First-principles data

We ran r2SCAN meta-GGA on the Cl_{i}-Se_{Si} associate in Si-I (charge 0, Cs symmetry, local vibrational mode: the only one, mainly a stretch of Si-Cl) (remark: a nearby empty level may soften the modes too much) and found that its isotope shift of the harmonic wavenumber for ³⁷Cl in place of ³⁵Cl at the defect's Cl is -6.7 cm^-1 and its ²⁸Si→³⁰Si isotope shift of the harmonic frequency for one Si atom 2.05 Å from the defect's Cl is -7.9 cm^-1. We ran r2SCAN meta-GGA on the N_{i}-Y_{Al} associate in 2H-AlN (charge -1, Cs symmetry, local vibrational mode: the highest of 2) and found that its harmonic wavenumber shift Δν for ¹⁵N-for-¹⁴N substitution at the defect's nitrogen atom is -16.4 cm^-1 and its Δω_harm (¹⁴N → ¹⁵N, one N at 1.49 Å from the defect N) is -16.3 cm^-1. We ran r2SCAN meta-GGA on N on P's site next to S on P's site in zinc-blende InP (space group F-43m) (charge +1, Cs symmetry, local vibrational mode: the 3rd highest of 3) and found that its harmonic wavenumber shift Δν for ¹⁵N-for-¹⁴N substitution at the defect's nitrogen atom is -13.1 cm^-1. We ran r2SCAN meta-GGA on the H_{i}-Se_{S} associate in molybdenite (MoS2) (space group P6_3/mmc, no. 194) (2H polytype, at the measured lattice, charge 0, C1 symmetry, local vibrational mode: the 2nd highest of 3, a bend or wag of H across its bond to S) and found that its isotopic shift of the harmonic frequency on replacing ³²S with ³⁴S at one site 1.40 Å from the H atom of the defect is -0.8 cm^-1. When the H_{i}-O_{C} associate in 3C-SiC (3C polytype, charge +1, C2v symmetry, local vibrational mode: the 2nd highest of 3) is calculated with r2SCAN meta-GGA, the isotopic shift in harmonic frequency when the defect's ¹⁶O is replaced by ¹⁸O is -4.8 cm^-1. When the Si_{Zr}-Ca_{Zr} associate in monoclinic ZrO2 (space group P2_1/c, no. 14) (charge -2, C1 symmetry, local vibrational mode: the highest of 3, mainly a stretch of O-Si) is calculated with r2SCAN meta-GGA (remark: its lab check passed, but had no case like this), the ²⁸Si→³⁰Si isotope shift of the harmonic frequency for the defect's Si atom is -6.0 cm^-1 and the harmonic isotopic shift on replacing ¹⁶O with ¹⁸O at a site 1.62 Å from the defect's Si is -39.9 cm^-1. We ran r2SCAN meta-GGA on the F_{O}-Al_{Y} associate in C-type Y2O3 (charge +1, C1 symmetry, local vibrational mode: the only one, mainly a stretch of O-Al) (remark: its lab check passed, but had no case like this; may lie within the host's longitudinal optical band) and found that its harmonic isotopic shift on replacing ¹⁶O with ¹⁸O at a site 1.82 Å from the defect's Al is -12.3 cm^-1. When the H_{i} defect in A-type La2O3 (charge -1, D3d symmetry, local vibrational mode: the highest of 3, 2-fold degenerate) is calculated with r2SCAN meta-GGA, the H→D isotope shift of the defect's harmonic vibrational frequency is -266.0 cm^-1 and the H/D wavenumber ratio in the harmonic approximation on deuteration of the defect is 1.368. We ran r2SCAN meta-GGA on the O_{i}-Sn_{In} associate in bixbyite In2O3 (space group Ia-3, no. 206) (charge +1, C1 symmetry, local vibrational mode: the only one found about its light atoms, mainly a stretch of O-O) (remark: its lab check passed, but had no case like this) and found that its isotopic shift in harmonic frequency when the defect's ¹⁶O is replaced by ¹⁸O is -26.5 cm^-1 and its harmonic ¹⁶O → ¹⁸O isotope shift for an O atom 1.48 Å from the defect O atom is -25.0 cm^-1. We ran r2SCAN meta-GGA on Si on Ga's site next to interstitial N in wurtzite GaN (space group P63mc) (charge +1, Cs symmetry, local vibrational mode: the highest of 11, mainly a stretch of N-N) and found that its harmonic wavenumber shift Δν for ¹⁵N-for-¹⁴N substitution at the defect's nitrogen atom is -24.0 cm^-1 and its Δω_harm (¹⁴N → ¹⁵N, one N at 1.35 Å from the defect N) is -17.8 cm^-1. When the H_{i}-La_{Zr} associate in zircon-type ZrSiO4 (charge 0, C1 symmetry, local vibrational mode: the highest of 4, mainly a stretch of O-H) is calculated with r2SCAN meta-GGA (remark: rough, as the stretch pulls hard on its neighbours), the H→D isotope shift of the defect's harmonic vibrational frequency is -887.3 cm^-1, the H/D wavenumber ratio in the harmonic approximation on deuteration of the defect is 1.373 and the harmonic isotopic shift on replacing ¹⁶O with ¹⁸O at a site 0.99 Å from the defect's H is -10.6 cm^-1. When O on As's site next to O on As's site in zinc-blende AlAs (space group F-43m) (charge +2, C2v symmetry, local vibrational mode: the 8th highest of 10 found about its light atoms, in a phonon gap) is calculated with r2SCAN meta-GGA (remark: its lab check passed, but had no case like this; further local modes may be missing), the ¹⁶O → ¹⁸O isotope shift of the harmonic frequency (both defect O atoms substituted) is -1.8 cm^-1. We ran r2SCAN meta-GGA on the Si_{Zn}-Mg_{Zn} associate in wurtzite ZnO (space group P6_3mc, no. 186) (charge +2, Cs symmetry, local vibrational mode: the 9th highest of 9 found about its light atoms, in a phonon gap) (remark: its lab check passed, but had no case like this; further local modes may be missing) and found that its harmonic isotopic frequency shift on replacing ²⁴Mg with ²⁶Mg at the defect's Mg site is -1.9 cm^-1. When the Li_{Zn}-Li_{Zn} associate in sphalerite ZnSe (charge 0, Cs symmetry, local vibrational mode: the 3rd highest of 4) is calculated with r2SCAN meta-GGA, the Δω (⁷Li → ⁶Li), harmonic, at both of the defect's Li is 32.3 cm^-1. We ran r2SCAN meta-GGA on the H_{i} defect in cubic BAs (space group F-43m, no. 216) (charge +1, Cs symmetry, local vibrational mode: the 3rd highest of 3, in a phonon gap) (remark: its lab check passed, but had no case like this; less sure, as it changed much with one k-point) and found that its H→D isotope shift of the defect's harmonic vibrational frequency is -30.1 cm^-1, its H/D wavenumber ratio in the harmonic approximation on deuteration of the defect is 1.089 and its harmonic isotope shift for ¹¹B → ¹⁰B at a B atom 1.26 Å from the defect's H is 8.8 cm^-1. We ran r2SCAN meta-GGA on the H_{i}-S_{C} associate in cubic diamond (C) (charge +1, C3v symmetry, local vibrational mode: the 2nd highest of 2, a bend or wag of H across its bond to S, 2-fold degenerate) and found that its H→D isotope shift of the defect's harmonic vibrational frequency is -519.1 cm^-1 and its H/D wavenumber ratio in the harmonic approximation on deuteration of the defect is 1.359. When C on Al's site next to Si on Al's site in α-Al2O3 (space group R-3c) (charge -1, C1 symmetry, local vibrational mode: the 4th highest of 5) is calculated with r2SCAN meta-GGA (remark: its lab check passed, but had no case like this), the change in harmonic wavenumber when the defect's carbon-12 atom is replaced by carbon-13 is -16.4 cm^-1 and the ²⁸Si→³⁰Si isotope shift of the harmonic frequency for the defect's Si atom is -0.8 cm^-1. We ran r2SCAN meta-GGA on the N_{i} defect in zinc-blende GaAs (charge +1, Cs symmetry, local vibrational mode: the 3rd highest of 3) (remark: the structure may be metastable in r2SCAN; may lie within the host's longitudinal optical band) and found that its harmonic wavenumber shift Δν for ¹⁵N-for-¹⁴N substitution at the defect's nitrogen atom is -1.8 cm^-1. When the H_{i}-Cl_{S} associate in tungstenite (WS2) (space group P6_3/mmc, no. 194) (2H polytype, at the measured lattice, charge -1, Cs symmetry, local vibrational mode: the 5th highest of 5, mostly of atoms other than the defect's H, in a phonon gap) is calculated with r2SCAN meta-GGA (remark: its lab check passed, but had no case like this), the harmonic wave-number shift on replacing ³⁵Cl by ³⁷Cl at a Cl 2.06 Å from the defect's H is -5.1 cm^-1. We ran r2SCAN meta-GGA on Ti on Hf's site next to interstitial H in HfZrO4 (space group Pc) (polar orthorhombic phase, Hf and Zr in alternate (001) planes, charge 0, C1 symmetry, local vibrational mode: the 2nd highest of 3, a bend or wag of H across its bond to O) and found that its harmonic isotopic shift on replacing ¹⁶O with ¹⁸O at a site 0.97 Å from the defect's H is -1.0 cm^-1. We ran r2SCAN meta-GGA on the S_{O}-Li_{Ga} associate in monoclinic Ga2O3 (charge +2, at a 6-fold site of Ga and a 4-fold site of O, C1 but nearly Cs symmetry, local vibrational mode: the 2nd highest of 2, an asymmetric O-S-O stretch) (remark: its lab check passed, but had no case like this) and found that its Δω_harm (³²S → ³⁴S, defect S atom) is -7.8 cm^-1. When the P_{Ge}-N_{O} associate in α-quartz GeO2 (space group P3_121, no. 152) (charge 0, C1 symmetry, local vibrational mode: the 2nd highest of 7) is calculated with r2SCAN meta-GGA (remark: its lab check passed, but had no case like this; may lie within the host's longitudinal optical band), the harmonic wavenumber shift Δν for ¹⁵N-for-¹⁴N substitution at the defect's nitrogen atom is -1.2 cm^-1. We ran r2SCAN meta-GGA on C on As's site next to interstitial H in CuAu-I ordered InGaAs2 (space group P-4m2) (In and Ga in alternate (001) planes (the real alloy is mostly random), charge 0, Cs symmetry, local vibrational mode: the 5th highest of 6) (remark: the structure may be metastable in r2SCAN) and found that its H→D isotope shift of the defect's harmonic vibrational frequency is -66.7 cm^-1, its H/D wavenumber ratio in the harmonic approximation on deuteration of the defect is 1.147 and its change in harmonic wavenumber when the defect's carbon-12 atom is replaced by carbon-13 is -16.4 cm^-1. We ran r2SCAN meta-GGA on Mg on Ga's site next to Si on Ga's site in zinc-blende GaP (space group F-43m) (charge 0, Cs symmetry, local vibrational mode: the 4th highest of 4 found about its light atoms, in a phonon gap) (remark: its lab check passed, but had no case like this) and found that its ²⁸Si→³⁰Si isotope shift of the harmonic frequency for the defect's Si atom is -1.0 cm^-1.